{"compound": "clean W(110) surface versus an a-SiO₂ surface with 4.1 OH groups per nm²", "system": "initial uptake of HfCl4 after the inhibitor isopropanol (100 Pa; a full layer wherever it stays), precursor gas at 10 Pa", "method": "transition-state theory on r2SCAN+rVV10 (no better than guessing on published processes)", "remark": "this method missed its lab check on sticking probabilities; first steps on ideal surfaces, not a film's selectivity; one patch of a glass that a learned potential made; the slab has a lower form; this approach missed its lab check on selectivity; uptake on SiO2 is rough; uptake on W(110) is rough", "log10 of the uptake selectivity for W(110) over SiO₂ (ratio of rates) at 150 °C": -10.0, "log10 of the uptake selectivity for W(110) over SiO₂ (ratio of rates) at 250 °C": -9.0, "log10 of the uptake selectivity for W(110) over SiO₂ (ratio of rates) at 350 °C": -9.0}